DFT results

compound & space group & theory & calculated bandgap [eV] \\
\hline
orthorhombic lanthanum platinum silicide (La$_{3}$Pt$_{2}$Si$_{3}$) & Cmcm, #63 & r²SCAN & 0.00 \\
K2AgF4 & P21/c & HSE06 & 2.39 \\